Computed values

compound	system	method	remark	log K value for the reaction at 25 °C
conversion of [Hf(HO2)(OH)3(H2O)2] to [Hf(HO2)2(OH)2(H2O)2] in water with uptake of H2O2 and release of H2O	ligand, in any protonation state: peroxide	LC-ωPBE-D3(BJ)/SMD//B3LYP-D4 with no outer waters	not checked against measurements, and ωB97M-V/SMD's mean absolute error on binding constants is 8.1 log units	-1.0